DFT (r2SCAN) run on Sc2Ni3Si (R-3m) finished: absorptive part of the interband relative permittivity at 0.5 eV = 85, absorptive part of the interband relative permittivity at 0.75 eV = 54, absorptive part of the interband relative permittivity at 1 eV = 30, absorptive part of the interband relative permittivity at 1.25 eV = 25, absorptive part of the interband relative permittivity at 1.5 eV = 23, absorptive part of the interband relative permittivity at 2 eV = 14
DFT (r2SCAN) run on GaIrV2 (Immm) finished: absorptive part of the interband relative permittivity at 3 eV = 20, absorptive part of the interband relative permittivity at 5 eV = 13
DFT (r2SCAN) run on RhPd3Sn4 (Pm) finished: absorptive part of the interband relative permittivity at 3 eV = 15, absorptive part of the interband relative permittivity at 5 eV = 8.5
DFT (r2SCAN) run on RhRu4Ta5 (P4/mmm) finished: absorptive part of the interband relative permittivity at 0.5 eV = 68, absorptive part of the interband relative permittivity at 0.75 eV = 71, absorptive part of the interband relative permittivity at 1 eV = 30, absorptive part of the interband relative permittivity at 1.25 eV = 24, absorptive part of the interband relative permittivity at 1.5 eV = 22, absorptive part of the interband relative permittivity at 2 eV = 24
DFT (r2SCAN) run on La2Pd4Pt2Si (I4/mmm) finished: absorptive part of the interband relative permittivity at 3 eV = 14, absorptive part of the interband relative permittivity at 5 eV = 7.3
DFT (r2SCAN) run on Nb3Mo13 (Pm-3m) finished: absorptive part of the interband relative permittivity at 0.5 eV = 78, absorptive part of the interband relative permittivity at 0.75 eV = 29, absorptive part of the interband relative permittivity at 1 eV = 28, absorptive part of the interband relative permittivity at 1.25 eV = 34, absorptive part of the interband relative permittivity at 1.5 eV = 35, absorptive part of the interband relative permittivity at 2 eV = 28
DFT (r2SCAN) run on Mg4Rh2GeSi (P-6m2) finished: absorptive part of the interband relative permittivity at 3 eV = 9.5, absorptive part of the interband relative permittivity at 5 eV = 6.8
DFT (r2SCAN) run on ZnCu6Pt (P4/mmm) finished: absorptive part of the interband relative permittivity at 3 eV = 8.1, absorptive part of the interband relative permittivity at 5 eV = 5.8
DFT (r2SCAN) run on SrCu5Ga7 (Imm2) finished: absorptive part of the interband relative permittivity at 3 eV = 13, absorptive part of the interband relative permittivity at 5 eV = 6.9
r2SCAN+rVV10 run on Y4GeTe2Se (P2/m) finished: absorptive part of the interband relative permittivity at 3 eV = 6.3, absorptive part of the interband relative permittivity at 5 eV = 9.3
DFT (r2SCAN) run on CaSc3Al8 (R3m) finished: absorptive part of the interband relative permittivity at 3 eV = 14, absorptive part of the interband relative permittivity at 5 eV = 8.3
DFT (r2SCAN) run on Al3IrSr (Imma) finished: absorptive part of the interband relative permittivity at 3 eV = 16, absorptive part of the interband relative permittivity at 5 eV = 6.6
r2SCAN+rVV10 run on Pt3Y8PTe4 (R-3m) finished: absorptive part of the interband relative permittivity at 0.5 eV = 55, absorptive part of the interband relative permittivity at 0.75 eV = 25, absorptive part of the interband relative permittivity at 1 eV = 13, absorptive part of the interband relative permittivity at 1.25 eV = 8.6, absorptive part of the interband relative permittivity at 1.5 eV = 5.3, absorptive part of the interband relative permittivity at 2 eV = 3.0
DFT (r2SCAN) run on Ca2IrIn8 (P4/mmm) finished: absorptive part of the interband relative permittivity at 0.5 eV = 78, absorptive part of the interband relative permittivity at 0.75 eV = 72, absorptive part of the interband relative permittivity at 1 eV = 62, absorptive part of the interband relative permittivity at 1.25 eV = 45, absorptive part of the interband relative permittivity at 1.5 eV = 39, absorptive part of the interband relative permittivity at 2 eV = 24
DFT (r2SCAN) run on B20 MnSi finished: absorptive part of the interband relative permittivity at 3 eV = 12, absorptive part of the interband relative permittivity at 5 eV = 10
DFT (r2SCAN) run on AlCuNiLa (R3m) finished: absorptive part of the interband relative permittivity at 3 eV = 9.8, absorptive part of the interband relative permittivity at 5 eV = 6.8
r2SCAN+rVV10 run on InLaAs (P4/nmm) finished: absorptive part of the interband relative permittivity at 0.5 eV = 11, absorptive part of the interband relative permittivity at 0.75 eV = 13, absorptive part of the interband relative permittivity at 1 eV = 13, absorptive part of the interband relative permittivity at 1.25 eV = 14, absorptive part of the interband relative permittivity at 1.5 eV = 7.0, absorptive part of the interband relative permittivity at 2 eV = 7.1
DFT (r2SCAN) run on AlGa6La2 (P-3m1) finished: absorptive part of the interband relative permittivity at 0.5 eV = 80, absorptive part of the interband relative permittivity at 0.75 eV = 59, absorptive part of the interband relative permittivity at 1 eV = 50, absorptive part of the interband relative permittivity at 1.25 eV = 38, absorptive part of the interband relative permittivity at 1.5 eV = 35, absorptive part of the interband relative permittivity at 2 eV = 31
DFT (r2SCAN) run on Rh2Zr2Hf3 (C2/m) finished: absorptive part of the interband relative permittivity at 0.5 eV = 86, absorptive part of the interband relative permittivity at 0.75 eV = 56, absorptive part of the interband relative permittivity at 1 eV = 44, absorptive part of the interband relative permittivity at 1.25 eV = 35, absorptive part of the interband relative permittivity at 1.5 eV = 25, absorptive part of the interband relative permittivity at 2 eV = 20
DFT (r2SCAN) run on RhZr2Ge2 (C2/m) finished: absorptive part of the interband relative permittivity at 0.5 eV = 44, absorptive part of the interband relative permittivity at 0.75 eV = 29, absorptive part of the interband relative permittivity at 1 eV = 25, absorptive part of the interband relative permittivity at 1.25 eV = 24, absorptive part of the interband relative permittivity at 1.5 eV = 22, absorptive part of the interband relative permittivity at 2 eV = 23
DFT (r2SCAN) run on ZnPd2Y (Pmmn) finished: absorptive part of the interband relative permittivity at 0.5 eV = 60, absorptive part of the interband relative permittivity at 0.75 eV = 55, absorptive part of the interband relative permittivity at 1 eV = 33, absorptive part of the interband relative permittivity at 1.25 eV = 24, absorptive part of the interband relative permittivity at 1.5 eV = 15, absorptive part of the interband relative permittivity at 2 eV = 9.6
DFT (r2SCAN) run on CaCo2Zn (R3m) finished: absorptive part of the interband relative permittivity at 0.5 eV = 56, absorptive part of the interband relative permittivity at 0.75 eV = 30, absorptive part of the interband relative permittivity at 1 eV = 17, absorptive part of the interband relative permittivity at 1.25 eV = 15, absorptive part of the interband relative permittivity at 1.5 eV = 16, absorptive part of the interband relative permittivity at 2 eV = 16
DFT (r2SCAN) run on MgCoGa (Imma) finished: absorptive part of the interband relative permittivity at 3 eV = 14, absorptive part of the interband relative permittivity at 5 eV = 8.5
DFT (r2SCAN) run on ZnCo3Nb2 (P63/mmc) finished: absorptive part of the interband relative permittivity at 3 eV = 18, absorptive part of the interband relative permittivity at 5 eV = 8.2